Calculated properties

Formula; Symmetry; System; Theory; Surface energy [J/m2]
Ca₄Cu₃Ga(011); Pmc2₁; -; r2SCAN; 0.7
Fe2Co; I4/mmm; (101) surface; r2SCAN; 2.9
HfCu; P4/nmm; (101) surface; PBEsol; 2.2
Tb₃Pd₃Ga₈(132); Cmcm; -; r2SCAN; 1.2